formula; symmetry; functional; highest hole effective mass in any crystal direction [m0]; splitting between the top two valence bands at the VBM [eV]; smallest energy separation to the next band among states near the valence band maximum [eV]; absolute VBM offset between spin channels [eV]
ScGeS3; P-31m; r2SCAN+rVV10; 1.91; 1.10; 0.74; 0.00